We ran r2SCAN+rVV10 on Rb2Sn2S3 [I213] and found that its compression modulus is 15 GPa. We ran r2SCAN meta-GGA on Hf2Te [C2/m] and found that its compression modulus is 85 GPa. When NaBiTe2 [Fd-3m] is calculated with r2SCAN+rVV10, the compression modulus is 34 GPa. We ran r2SCAN meta-GGA on NiTi4S8 [C2/m] and found that its compression modulus is 65 GPa. When BaMg2Si2O7 [C2/c] is calculated with r2SCAN meta-GGA, the compression modulus is 69 GPa. When Sc3Se4 [C2/m] is calculated with r2SCAN+rVV10, the compression modulus is 74 GPa. When LiMgPdSn [F-43m] is calculated with r2SCAN+rVV10, the compression modulus is 86 GPa. When hexagonal lanthanum oxysulphide [P-3m1] is calculated with r2SCAN meta-GGA, the compression modulus is 104 GPa. We ran r2SCAN meta-GGA on ZrTiIr [Imma] and found that its compression modulus is 185 GPa. When Ba3V4O13 [C2/c] is calculated with DFT (PBEsol), the compression modulus is 45 GPa. We ran r2SCAN+rVV10 on Ba4Zn3Ga [Pmm2] and found that its compression modulus is 25 GPa. We ran r2SCAN meta-GGA on Rb2SiS3 [C2/m] and found that its compression modulus is 18 GPa.